A Pb_{Ga} center in Ga1 In1 O4 Zn1 (R3m, no. 160) (orientationally averaged, ordered configuration, +1 charge state, without scattering by free carriers) was studied in r2SCAN + T-matrix and Boltzmann transport (remark: this method missed its lab check on dopants that give free carriers; the defect's scattering is probably a little low; the real, disordered material conducts heat much less well), where its defect concentration for a 10% reduction in lattice thermal conductivity at 300 K equals 2.5e+19 per cm³ and its defect concentration for a 50% reduction in lattice thermal conductivity at 300 K equals 5.5e+20 per cm³.